Computed values

Co21B6Sn2 (space group Fm-3m, No. 225), Mn at the Co position (12-fold site), 1-in-21 replacement by PBEsol+DMFT → maximum long-time d-shell magnetic moment in the paramagnetic phase 2.091 μB, largest instantaneous d-shell magnetic moment 2.837 μB
Co3Zn (space group P4/mmm, No. 123), neutral Co monovacancy (next to 12 Co), 32-atom host supercell by PBEsol+DMFT → maximum long-time d-shell magnetic moment in the paramagnetic phase 0.796 μB, largest instantaneous d-shell magnetic moment 1.609 μB
Mg2Ni3O8 (space group C2/m, No. 12) by PBEsol+DMFT → maximum long-time d-shell magnetic moment in the paramagnetic phase 0.031 μB, largest instantaneous d-shell magnetic moment 1.176 μB
CoPtCu4 (space group P-3m1) by PBEsol+DMFT → maximum long-time d-shell magnetic moment in the paramagnetic phase 1.279 μB, largest instantaneous d-shell magnetic moment 1.805 μB, m*/m_band 3.179
Zr3CrAl2C2 (space group P3m1, No. 156), Fe at the Cr position, 1-in-4 replacement by PBEsol+DMFT → maximum long-time d-shell magnetic moment in the paramagnetic phase 0.995 μB, largest instantaneous d-shell magnetic moment 2.216 μB
Ir3Co (space group Pmmm, No. 47), Ru at the Co position, x_Ru = 25% by PBEsol+DMFT → maximum long-time d-shell magnetic moment in the paramagnetic phase 0.492 μB, largest instantaneous d-shell magnetic moment 1.564 μB
Ga8N3P3Sb2 (space group Cm, No. 8), Fe at the Ga position (site 3 of 8), x_Fe = 6.25% by PBEsol+DMFT → maximum long-time d-shell magnetic moment in the paramagnetic phase 2.894 μB, largest instantaneous d-shell magnetic moment 3.004 μB
La2FeIr4Ge3 (space group P-4m2), neutral Ge-on-Ir antisite (site 2 of 3), 30-atom cell by PBEsol+DMFT (remark: not the ground state) → maximum long-time d-shell magnetic moment in the paramagnetic phase 2.352 μB, largest instantaneous d-shell magnetic moment 2.641 μB
MgRuO4 (space group Pnc2), neutral Mg vacancy, 24-atom cell by PBEsol+DMFT → maximum long-time d-shell magnetic moment in the paramagnetic phase 0.295 μB, largest instantaneous d-shell magnetic moment 1.709 μB
Sr3Cu2Fe2As4 (space group P-3m1, No. 164), neutral antisite As on the Fe sublattice, 33-atom host supercell by PBEsol+DMFT → maximum long-time d-shell magnetic moment in the paramagnetic phase 2.408 μB, largest instantaneous d-shell magnetic moment 2.674 μB
YNiP (space group P63/mmc, No. 194), neutral antisite Y on the Ni sublattice, 36-atom host supercell by PBEsol+DMFT → maximum long-time d-shell magnetic moment in the paramagnetic phase 0.040 μB, largest instantaneous d-shell magnetic moment 0.992 μB
VSnS4 (space group Imma, No. 74), neutral Sn monovacancy, 36-atom host supercell by PBEsol+DMFT → maximum long-time d-shell magnetic moment in the paramagnetic phase 0.779 μB, largest instantaneous d-shell magnetic moment 1.854 μB